optB88-vdW//rev-vdW-DF2 run on HCN(ads) → CN(ads) + H(ads) on Si-terminated tetragonal MoSi₂(112) (remark: not checked against measurements; the surface itself rearranges) finished: reaction energy with each species adsorbed separately = 0.12 eV
optB88-vdW//r2SCAN+rVV10 run on bare tungsten(110), reaction [C3H7O]* + Mo(CO)6 → [C3H7O]Mo(CO)5* + CO at a full inhibitor layer of isopropanol (bound by iPrOH → C3H7O* + ½ H2; 4.0 per nm²), less one molecule per cell,, 1.48 nm² periodic slab model (remark: not checked against measurements; other bonds change too) finished: reaction energy from the separated reactants to the adsorbed products = -2.64 eV, net reaction energy with reactants and products at infinite separation = -2.49 eV
optB88-vdW//r2SCAN+rVV10 run on non-crystalline SiO₂ with 4.1 surface OH groups per square nanometer, reaction Si(OH)(OtBu)3 → C12H27O4Si* + H* (by O-H scission, opening one of the surface's Si-O bonds; Si(OH)(OtBu)3 = tris(tert-butoxy)(hydroxy)silane), 1.45 nm² periodic slab model (remark: not checked against measurements; one patch of a glass that a learned potential made; the slab has a lower form) finished: reaction energy from the separated reactants to the adsorbed products, with the surface annealed = -1.84 eV
HSE06-D3(BJ)//r2SCAN+rVV10 run on OH-terminated a-MoO₃ (4.1 OH/nm²) as a model for molybdenum native oxide, reaction O-H* + HfCl4 → O-HfCl3* + HCl at a full inhibitor layer of butylphosphonic acid (bound by BuPO3H2 + OH* → PC4H10O3* + H2O; 3.4 per nm²), less one molecule per cell,, 1.46 nm² periodic slab model (remark: not checked against measurements; a structure isn't fully relaxed; one patch of a glass that a learned potential made; the reference layer relaxed to a lower form) finished: net reaction energy with reactants and products at infinite separation = -1.29 eV